ScRbO2 (I-42d), pressurized to 3 GPa by DD-RSH-CAM → calculated E_g 7.1 eV
Rh2Ni (Immm), in the unit cell of IrRh2 by DFT-PBEsol → net magnetization 0.2 μB/atom
MgNb2B6 (P6/mmm) by DFT-r2SCAN → formation enthalpy -0.6 eV atom⁻¹
Zn2Ru2CaB (P4/mmm) by DFT-HSE06 (remark: without LO-TO splitting) → highest-frequency Γ mode without LO–TO splitting 492 1/cm